formula	space group	system	theory	remark	result	experimental value
RuIrO$_{3}$	Pm	-	r²SCAN	-	volumetric mass density 10.32 g/cm^3; energy above the lowest-energy combination of other phases 72 meV/atom; E$_{coh}$ 5.32 eV per atom; density of states at the Fermi level 0.49 per eV per atom	-
ScTi$_{4}$Al$_{15}$	I4/m	-	r²SCAN	-	compression modulus 110 GPa	-
TiGe$_{3}$	P2$_{1}$/m	-	r²SCAN	-	average volume per atom 19.2 Å^3/atom	-
PtAu$_{2}$CrO$_{6}$	Imma	-	r²SCAN+U	the magnetic order is undecided	site magnetic moment (max.) 2.21 μB; J$_{s}$ 0.24 T; Fermi-level spin polarization magnitude 49 %; energy change from FM to the most stable non-FM ordering 3 meV per magnetic atom	-
Ag$_{2}$ScCl$_{7}$	C2/m	-	r²SCAN+rVV10	-	E$_{f}$ -1.34 eV per atom	-
Ag$_{2}$Zn$_{3}$O$_{4}$	R$\bar{3}$m	-	r²SCAN	-	total magnetic moment per atom 0.00 μB/atom	-
Ga$_{2}$Ge$_{3}$Bi$_{5}$	Pm	-	r²SCAN+rVV10	-	E$_{f}$ 0.06 eV per atom	-
AgMn$_{2}$AlTe$_{4}$	C2	-	r²SCAN+rVV10	-	site magnetic moment (max.) 4.18 μB; J$_{s}$ 0.00 T; energy change from FM to the most stable non-FM ordering -373 meV per magnetic atom	-
AlRhO$_{3}$	P6$_{3}$/mmc	-	r²SCAN	-	volumetric mass density 6.04 g/cm^3; E$_{coh}$ 5.63 eV per atom	-
TiMnH	P4/nmm	-	r²SCAN	-	E$_{f}$ -0.30 eV per atom	-
La$_{2}$O$_{3}$ (lanthana)	R$\bar{3}$c	-	HSE	-	theoretical smallest valence-to-conduction band separation at the same k-point 5.48 eV; theoretical E$_{g}$ (with SOC) 5.15 eV	La2O3 (C-form, Ia-3): optical gap = 5.6 eV (film, onset of strong absorption, UV absorption edge); La2O3 (P-3m1): band gap = 6.0 eV
Ag$_{2}$ZnCoS$_{3}$	Pm	-	r²SCAN+rVV10	-	average volume per atom 17.8 Å^3/atom	-
CoGaAl	R3m	-	r²SCAN	-	E$_{f}$ -0.26 eV per atom	-
Na$_{3}$Cu$_{3}$O$_{4}$	P$\bar{1}$	-	r²SCAN+U	-	E$_{f}$ -1.15 eV per atom	-
CaMgFeTe$_{3}$	P1	-	r²SCAN	-	E$_{f}$ -0.96 eV per atom	-
AgTiVO5	P21/m	no spin	r²SCAN	-	average volume per atom 12.7 Å^3/atom	-